wurtzite GaN [P63mc], B on Ga's site next to P on N's site, charge 0, Cs symmetry, local vibrational mode: the 2nd highest of 7
functional: r²SCAN
remark: may lie within the host's longitudinal optical band
kinetic energy distribution (KED) fraction for the B atom in the defect: 0.32
fraction of the mode's kinetic energy on one N atom 1.65 Å from the defect B atom: 0.18
fractional contribution to the mode's kinetic energy from the larger contributor of 2 nitrogen atoms 1.64 Å from the defect's boron: 0.06
mode kinetic energy fraction on N at 1.64 Å from the defect B atom (lower value of 2 such neighbors): 0.06
angle of the mode eigenvector to the crystallographic c axis at the defect's boron atom: 88 deg

cleavage of H2O* into OH* and H* on Al/Cu-terminated η2-CuAl(001) (setting with b shortest and a longest)
functional: harmonic transition-state theory on RPBE//rev-vdW-DF2
base-10 logarithm of the forward reaction rate constant in s⁻¹ at 200 °C: 8.8
base-10 logarithm of the forward reaction rate constant in s⁻¹ at 300 °C: 9.5
base-10 logarithm of the forward reaction rate constant in s⁻¹ at 400 °C: 9.9
log10 of the backward rate constant in site⁻¹ s⁻¹ at 300 °C and unit coverages: 2.1
log10 of the reactive sticking coefficient at 300 °C: -2.9

Cl-substituted α-quartz SiO2(0001) (9.7 geminal silanols nm⁻² before, 0.7 nm⁻² OH → Cl), recoil ejection of SiCl(OH) from the surface, kick along the outward normal to the group SiCl(OH) as a whole, which has 2 Si-O bonds to the surface and whose Si lies 1.60 Å below the highest atom, 1.44 nm² cell at 0 K
functional: r²SCAN
remark: not checked against measurements
rigid separation energy of neutral SiCl(OH) from the surface (no atoms relaxed): 11.03 eV

m-HfO2, Zr(Hf)-Sc(Hf) complex, charge 0, spin 1/2, about C1 symmetry, nucleus: Hf with 7 O at 2.04 to 2.23 Å, 2.23 Å from the atom with the most spin
functional: HSE06
remark: the isotropic part lacks core polarization
hafnium-177 hyperfine interaction tensor eigenvalue closest to zero: -13.2 MHz
intermediate-magnitude principal value of the ¹⁷⁷Hf hyperfine tensor: -14.0 MHz
¹⁷⁷Hf HFC principal value Aii (greatest in magnitude): -15.6 MHz

alpha-Al2O3 [R-3c, #167], point defect Re(Al), charge -1, spin 1/2, about C1 symmetry, nucleus: Al with 6 O at 1.85 to 2.00 Å, 3.55 Å from the atom with the most spin
functional: PBEsol on HSE06 geometries
²⁷Al nuclear quadrupole coupling constant (NQCC): -5.13 MHz
N↑ − N↓ in the atom's Voronoi cell: 0.005 electrons

non-crystalline In–Ga–Zn oxide with [In]:[Ga]:[Zn] = 2:3:1, O atom (bonded to 1 In and 2 Ga at 1.83 to 2.24 Å), defect-free, quenched sample 4
functional: r²SCAN
remark: such values missed their lab check; a learned potential made the glass
¹⁷O quadrupole coupling constant (C_Q): 5.02 MHz
quadrupolar asymmetry parameter ηQ: 0.34

gas-phase ligand exchange Ru(Me-amd)2(CO)2 + AlCl3 → Ru(Me-amd)Cl(CO)2 + Al(Me-amd)Cl2, Me-amd: N,N'-dimethylacetamidinate
functional: r2SCAN-D4//ωB97X-D3(BJ) (ωB97X-V for some structures)
remark: not checked against measurements
ΔH_rxn at 298 K: -43.7 kJ/mol

amorphous In-Ga-O with In:Ga = 1:1, O atom (bonded to 1 In and 2 Ga; 3.56 Å from the defect) at interstitial H (charge -1; as a hydroxyl; nearest metals Ga at 2.4 Å, In at 2.7 Å, In at 2.8 Å, Ga at 3.0 Å and Ga at 3.1 Å)
functional: r²SCAN
remark: such values missed their lab check; a learned potential made the glass; it may ionize in a larger cell; metals trap two of the electrons, and in HSE06 such forms are almost never as stable as charge +1
¹⁷O quadrupole coupling constant (C_Q): 4.52 MHz
quadrupolar asymmetry parameter ηQ: 0.28

CuBe [Pm-3m], in tension along [111], other stresses relaxed
functional: r²SCAN
remark: not checked against measurements; in r2SCAN an instability sets in before the peak
critical engineering strain εc at peak tensile stress: 25 %

gaseous SeCl(NHMe), name: chloro(methylamido)selenium
functional: G0W0@ωB97X-D3(BJ)//ωB97X-D3(BJ)
remark: not checked against measurements
negative of the energy of occupied level 10 relative to vacuum, counted from the highest, degenerate levels grouped: 20.9 eV
negative of the energy of occupied level 11 relative to vacuum, counted from the highest, degenerate levels grouped: 22.9 eV
negative of the energy of occupied level 12 relative to vacuum, counted from the highest, degenerate levels grouped: 25.3 eV
negative of the energy of occupied level 13 relative to vacuum, counted from the highest, degenerate levels grouped: 28.7 eV

neutral In–As bond hydrolysis in In(OH)2(H2O)–AsH2 (InAs cluster model) in water, 1 further explicit water, in pure water, hydrolysis
functional: PBE0-D3(BJ)/SMD//B3LYP-D4
remark: this method missed its lab check; a structure keeps a stray imaginary mode; includes the metal's uptake of water; the metal may hold too few waters
free energy of the product complex with respect to the isolated reactants at 25 °C: 65.2 kJ/mol

near-interface Cu_In plus H in an a-HfO2/a-In2O3 stack, 3.2 Å into the amorphous In2O3 from interface 1
functional: r²SCAN
remark: one site in one model; includes a wider rearrangement of the stack; its depth differs with its charge; not checked against measurements
passivation energy with respect to molecular H2 for EF at midgap of amorphous In2O3 (exothermic < 0): -2.19 eV

InGaZnO4 (R3m) with Sb on 6.25% of the Ga sites (7.7×10²⁰ cm⁻³), crystal with Ga and Zn in separate layers, periodic array of neutral dopants, at the undoped r2SCAN lattice, a competing form, site symmetry m
functional: r²SCAN
remark: not checked against measurements
energy referenced to the most stable defect geometry with local symmetry 3m: 0.12 eV
⟨dNN⟩ around Sb: 2.256 Å
shortest Sb nearest-neighbor distance: 2.000 Å
longest Sb nearest-neighbor bond length: 3.096 Å
displacement of the Sb atom from its ideal lattice site: 0.30 Å

HfZrO4 [Pc, #7], Ta(Hf)-N(O) complex, polar orthorhombic phase, Hf and Zr in alternate (001) planes, charge -1, spin 1/2, on the O site with 2 Hf and 2 Zr at a mean 2.19 Å, about C1 symmetry
functional: HSE06
net unpaired spin on all hafnium atoms combined: 0.02 electrons
net unpaired spin on all nitrogen atoms combined: 0.02 electrons
net unpaired spin on all oxygen atoms combined: 0.21 electrons
net unpaired spin on all tantalum atoms combined: 0.66 electrons
net unpaired spin on all zirconium atoms combined: 0.10 electrons

indium vacancy near the Al2O3/In0.5Ga0.5As(110) interface, 2.6 Å into the In0.5Ga0.5As from interface 2, the lower (110) face of In0.5Ga0.5As against Al2O3, at a site bonded to 4 As
functional: HISS
remark: one site in one model; one charge is only metastable; the defect moves or rebonds away from this site; the same calculation in HSE06 missed its lab check
trap energy ET − EV for the +2/+1 transition, with respect to the In0.5Ga0.5As valence band: -0.28 eV

4H-SiC, H(i)-V(Si) complex, in its lowest form at each charge
functional: HSE06
remark: not checked against measurements
defect relaxation volume in charge state -2 at EF = E_VBM: 4.0 Å³
relaxation volume in charge state -2 with the Fermi level at the conduction band minimum: 3.3 Å³
dE_f/dε_∥ ((001) biaxial strain, tension positive, charge state -2, EF = E_VBM): -22 meV/%
lowest slope of formation energy vs. tensile strain among defect orientations, uniaxial stress along [100], charge -2, Fermi level at the valence band maximum: -24 meV/%
upper limit over orientations of the formation energy vs. tensile strain slope, uniaxial stress along [100], charge -2, Fermi energy at the valence band edge: 8 meV/%

InAlP2 [P-4m2, #115], point defect C(Al)
functional: HSE06
remark: a charge may not be stable; this method missed its lab check
(1+/0) charge transition level above the VBM: 1.38 eV
donor ionization energy (1+/0): 0.89 eV
acceptor ionization energy (0/1-): 1.50 eV
(0/1-) charge transition level below the CBM: 0.77 eV

N dangling bond bonded to two Si near the interface between nitridated SiO2 and Si0.75Ge0.25(110) coherently strained to Si, 0.3 Å into the amorphous SiO2 from interface 2, total charge 0, reaction: N-H + H′2 → N-H′ + HH′
functional: RPBE
remark: one path at one site in one model; the same calculation in HSE06 missed its lab check
energy of the initial state with respect to a lone neutral passivated site and a free H2 molecule: 0.65 eV
transition-state energy ETS referenced to the isolated neutral passivated dangling bond and H2(g): 3.85 eV
FS energy vs. lone neutral passivated center and H2(g): 0.65 eV

N_O point defect close to the interface of amorphous HfO2 on amorphous InGa3Zn2O8, 2.3 Å into the amorphous InGa3Zn2O8 from interface 1, at a site bonded to 2 Ga + 1 In, Fermi level at the VBM of amorphous InGa3Zn2O8, against N2 molecules and O2 molecules
functional: HISS
remark: one site in one model; includes a wider rearrangement of the stack; not checked against measurements
formation energy, charge state 0: 4.13 eV

excess Ga atom in non-crystalline Al3O3N, charge +2, Fermi level at mid-gap, mean over cells' lowest sites
functional: PBEsol on r2SCAN geometries
remark: not checked against measurements; a learned potential made the glass
solution energy referenced to bulk Ga: 1.51 eV
solution energy referenced to the isolated Ga atom: -1.56 eV

SiO2 on the Si3N4 substrate, Si atom (bonded to 3 N at 1.72 to 1.75 Å and 1 Se at 2.29 Å; bonded to the added Se; 6.0 Å into the amorphous Si3N4 from the other interface) at an N dangling bond (backed by two Si) with Se in place of the N (charge +1; spin moment 1 μB; 5.5 Å into the amorphous Si3N4 from the interface) in a stack
functional: r2SCAN ΔSCF on HSE06 geometries
remark: atoms' shifts narrowly missed their lab check; one small model of the interface; the mean of any spin-split line; the frozen core made Si's shifts 12% too large in test molecules
ΔBE (Si 2p, same atom, with defect minus without): 0.40 eV

[Cr(C2HO4)(H2O)4]2+ (solvent: water), octahedral, quartet, ligand bound by 2 carboxyl O, protonated at carboxyl O; ligand, in any protonation state: oxalate
functional: ωB97M-V/SMD//B3LYP-D4 with no outer waters
Cr charge in Knizia's intrinsic atomic orbital scheme: 1.59 e
IAO charge on the oxalate ligand: -0.45 e
mean q_IAO per H₂O ligand: 0.21 e
net atomic charge of the most positive H from IAO population analysis: 0.462 e
spin population on Cr: 2.93

H-Si(110) surface with each top Si atom singly terminated, etch step (*Si)SiH3 → *SiH + SiH2(g) (SiH2 leaving; once the site has reacted with 2 H2), 1.25 nm² cell
functional: r2SCAN+rVV10
remark: may include the relief of strain in an etched pit
change in supercell dipole along the outward surface normal, from the pre-reaction surface to the post-reaction surface free of gaseous products: 0.00 e Å

isolated Cu adatom on Nb(100)
functional: r2SCAN+rVV10
remark: this method missed its lab check on metal adatoms
E_ads (vs. isolated atom, negative = bound): -3.906 eV